Computed values

We ran HSE on interstitial hydrogen near the interface between amorphous ZrO2 and the underlying amorphous Al2O3 (amorphous ZrO2 layer, 2.8 Å away from interface 1, bonded to 1 oxygen when the charge is +1 and to 2 zirconium when it is -1) (remark: one site in one model; a metastable level; the H stays a proton, with its electrons on the stack's own atoms; this method missed its lab check; includes rebonding) and found that its optical (vertical) transition level ε_opt(-1→0) with respect to the valence band maximum of amorphous ZrO2 is 0.21 eV, its Franck-Condon shift in the final state of the -1 → 0 charge transition is 3.03 eV and its mass-weighted atomic displacement on charge capture or emission, ΔQ (0/-1) is 8.8 amu^½ Å.